DFT results

crystal; symmetry; system; method; result
PbSe2; I4/mcm; Sn substituting for Se, 6.25% Sn; PBEsol; calculated highest occupied to lowest unoccupied eigenvalue gap 0.000 eV
Ga7N2P3As2; P1; S_N defect (site 2 of 2), on 1 of 4 sublattice sites; PBEsol; "calculated highest occupied to lowest unoccupied eigenvalue gap 0.000 eV; calculated largest eigenvalue gap in the neighborhood of the Fermi level 0.222 eV"